Crystal  Case  Method  Remark  Ground-state Bader charge of Al [e]  Final-state partial charge on Al from Bader analysis, including the charge of the core hole [e]
a-Al2O3 with F coverage of 7.2 nm⁻²  surface Al atom (bonded to 4 O, and to Cl of the adsorbate; 3.1 Å below the adsorbate-free surface's top heavy atom) beside reacted HfCl4 (split into Cl3Hf (on F and O) and Cl (on Al)), adsorption density 0.90 nm⁻²  r2SCAN on r2SCAN+rVV10 geometries  one small patch, and a learned potential made the glass; the surface is metastable, as it has a lower form; other products may be lower  2.48  2.88